Crystal & Symmetry & Functional & Calculated smallest direct gap [eV] \\
\hline
GaKRbF5 & No. 47 & GGA-PBEsol & 5.755 \\
BaTeF6 & Fm-3m & DD-r2SCANH & 8.337 \\